Computed values

We ran r²SCAN on a chemically disordered alloy of Pb<sub>0.067</sub>Zn<sub>0.933</sub>S in F-43m (remark: The cell didn't keep the structure that is given, since its atoms moved up to 1.1 Å from their sites, so its values are those of a distorted form) and found that its cell volume per atom is 20.3 Å^3/atom.
When a (101) slab of TaFeGe (tantalum iron germanide) in Pnma (top layer TaGe, then Ta) is calculated with r²SCAN, the isotropic part of the surface stress tensor (positive for tension) is 2.3 N/m.
When the F2 Mg5 O8 Si2 (10-2) surface in P2<sub>1</sub>/c (top layer F, then Mg, from the bulk band edges) is calculated with r²SCAN, the ionisation energy is 6.69 eV.
We ran r²SCAN on a neutral vacant Cu site (VCu) in SrCu<sub>2</sub>O<sub>4</sub> (strontium copper oxide) in I4<sub>1</sub>/a (Cu-rich chemical potentials) and found that its unrelaxed E<sub>form</sub> is 5.93 eV and its net moment change is 0.9 μ_B.
We ran HSE on a H interstitial (H<sub>i</sub>) in K1 Mg1 O9 P3 in P-6c2 and found that its (1+/1-) CTL above the VBM is 4.00 eV and its (1+/1-) CTL below the CBM is 3.02 eV.
We ran r²SCAN on a chemically disordered alloy of Cr<sub>0.5</sub>Co<sub>1.5</sub>B in I4/mcm and found that its cell volume per atom is 8.8 Å^3/atom.
We ran r2SCAN+U on the (010) surface of ZnFe2(AsO4)2(OH)2 in P21/c (ending in O over FeAsO3H) and found that its filled surface-state position with respect to the VB maximum is 0.44 eV, its E<sub>CBM</sub> − E<sub>SS</sub> (lowest unoccupied surface state) is 0.50 eV and its isotropic part of the surface stress tensor (positive for tension) is 1.1 N/m.
We ran r²SCAN on the O7 Pr3 Sb1 (110) surface in Cmcm (top layer a half layer of O, then O, from the bulk band edges) (remark: 4f levels left out) and found that its E<sub>vac</sub> − E<sub>CBM</sub> is 2.28 eV.
We ran PBE0 on Sc on Al's site next to interstitial H in wurtzite AlN in P63mc and found that its (1+/1-) CTL above the VBM is 3.58 eV.
When a complex of substitutional Sb and a Si self-interstitial (Sb<sub>Si</sub>–Si<sub>i</sub>) in diamond cubic elemental silicon is calculated with HSE (remark: Sb_Si–Si_i(+1) is lower with its parts further apart), the total magnetization for charge state q = +1 is 0 μ_B.
We ran r2SCAN+rVV10 with HSE06 band edges on Se-site O (OSe) in Ba3 P2 Se8 in P2<sub>1</sub>/c (at (0.12, 0.55, 0.15), Wyckoff 4e, for the growth condition that minimizes the defect's E<sub>f</sub>) and found that its E<sub>f</sub>(q = 0, E<sub>F</sub> = E<sub>VBM</sub>) is 0.39 eV.
When O-site N (NO) in pre-perovskite lead titanium oxide in I4/m (8h position, fractional coordinates 0.03, 0.6, 0) is calculated with r2SCAN with HSE06 band edges, the FWHM at 300 K of the luminescence from electron capture by a centre of charge 0 is 0.63 eV.
We ran r²SCAN on the As1 O5 P1 (010) surface in P2<sub>1</sub>2<sub>1</sub>2<sub>1</sub> (top layer O, then O and As) and found that its outward relaxation of surface O atoms relative to the slab center is 0.00 Å.
When the (001) surface of GaV2O5 in C2/c (ending in half a plane of V over O) is calculated with r2SCAN+U, the local moment on the vanadium atoms nearest the surface is 0.59 μ_B.
When Ti-site Ga (GaTi) in rutile (titania) (in the growth regime where the defect forms most readily) is calculated with r2SCAN with HSE06 band edges, the formation energy ΔE<sub>f</sub> with the Fermi level at the center of the bandgap is 0.39 eV.
When a complex of Hf-site La and Hf-site Y (LaHf–YHf) in hafnium zirconate in Pc (ordered alloy) is calculated with HSE (remark: the host may rearrange around La_Hf–Y_Hf(+2); the host may rearrange around La_Hf–Y_Hf(+1)), the (2+/1+) CTL above the VBM is 0.47 eV and the (2+/1+) CTL below the CBM is 5.11 eV.
We ran r2SCAN+rVV10 on a (103) slab of Ba<sub>7</sub>Bi<sub>3</sub>O<sub>2</sub> (barium bismuth oxide) in I4/mmm (top layer a half layer of Bi, then Ba) and found that its γ<sub>surf</sub> is 0.57 J/m2.
We ran r2SCAN with HSE06 band edges on a vacant Zn site (VZn) in ZnIn<sub>2</sub>SnP<sub>4</sub> (zinc indium tin phosphide) in I-42m (remark: further charges may be stable) and found that its FWHM at 300 K of the luminescence from electron capture by a centre of charge +2 is 0.29 eV.
When the β-platinum(IV) oxide (010) surface in Pnnm (top layer O, then Pt, from the bulk band edges) is calculated with r²SCAN, the ionisation energy is 7.20 eV.
We ran r2SCAN with HSE06 band edges on O vacancy in calcite-type InBO3 in R-3c and found that its luminescence band width at 300 K for capture of a hole by the defect with charge 0 is 0.78 eV.
When the (111) surface of antiperovskite Sc3AlC in Pm-3m (ending in half a plane of C over Sc3Al) is calculated with r²SCAN, the outward relaxation of surface C atoms relative to the slab center is -0.28 Å.
We ran HSE on a Ba self-interstitial (Ba<sub>i</sub>) in barium tellurite in P2<sub>1</sub>/m (remark: further charges may be stable) and found that its (2+/1+) CTL above the VBM is 3.22 eV and its (2+/1+) CTL below the CBM is 0.67 eV.
When a (100) slab of Y<sub>3</sub>Cu<sub>3</sub>Sb<sub>4</sub> (yttrium copper antimonide) in I-43d (top layer a half layer of Y<sub>2</sub>Cu<sub>2</sub>, then 2 Sb) is calculated with r²SCAN, the γ<sub>surf</sub> is 1.21 J/m2.
When a Mg self-interstitial (Mg<sub>i</sub>) in MgBeO<sub>2</sub> (magnesium beryllium oxide) in Pna2<sub>1</sub> is calculated with r2SCAN with HSE06 band edges (remark: further charges may be stable), the (2+/0) CTL above the VBM is 5.93 eV and the (2+/0) CTL below the CBM is 0.63 eV.
We ran r2SCAN+rVV10 on a (102) slab of Ag<sub>2</sub>InGaTe<sub>4</sub> (silver indium gallium telluride) in I-42m (top layer Ag<sub>2</sub>InGaTe<sub>4</sub>, then Ag<sub>2</sub>InGaTe<sub>4</sub>, from the bulk band edges) and found that its ionisation energy is 5.03 eV.
We ran r2SCAN with HSE06 band edges on Ti-site Co (CoTi) in Sr<sub>5</sub>Ti<sub>2</sub>N<sub>6</sub> (strontium titanium nitride) in C2/c (remark: further charges may be stable) and found that its zero-phonon line (ZPL) for hole capture at q = -1 is 1.55 eV, its relaxation energy E<sub>rel</sub> (hole capture, initial charge -1) is 0.74 eV, its average phonon energy for hole capture in charge state -1 is 46 meV, its ΔE<sub>b</sub> (classical, nonradiative hole capture, q = -1) is 0.22 eV, its emission peak energy for radiative hole capture in charge state -1 is 0.81 eV and its luminescence band width at 300 K for capture of a hole by the defect with charge -1 is 0.51 eV.
We ran r²SCAN on Ca<sub>4</sub>Fe<sub>9</sub>O<sub>17</sub> (calcium iron oxide) in C2 and found that its closest Fe–O contact distance is 1.86 Å and its closest Ca–O contact distance is 2.26 Å.
We ran r²SCAN on a (100) slab of Pd<sub>5</sub>SnSi (palladium tin silicide) in P4/mmm (top layer a half layer of Pd<sub>2</sub>Sn, then Pd<sub>3</sub>Si) and found that its electron work function is 4.45 eV.
When a self-trapped electron in Be2PN3 in Cmc21 is calculated with r²SCAN, the E<sub>ST</sub> is 0.21 eV, the trap level below the conduction band edge is 2.25 eV and the structural distortion energy ΔE<sub>dist</sub> is 2.04 eV.
When a (101) slab of Hf<sub>3</sub>Pd<sub>4</sub>P<sub>3</sub> (hafnium palladium phosphide) in Pnma (top layer P, then Pd and Hf and, on the other side, top layer P, then Hf) is calculated with r²SCAN, the mean surface excess energy per unit area is 1.59 J/m2 and the mean direction-averaged surface stress (tensile positive) is 1.3 N/m.
We ran r2SCAN+rVV10 on Mn2 S1 Se3 in Pm and found that its saturation magnetic polarisation J<sub>s</sub> is 0.58 T and its spin polarization ratio at the Fermi level is 82 %.
When the B1 Si3 Ti5 (10-10) surface in P6<sub>3</sub>/mcm (top layer Si, then Ti) is calculated with r²SCAN, the electron work function is 4.64 eV.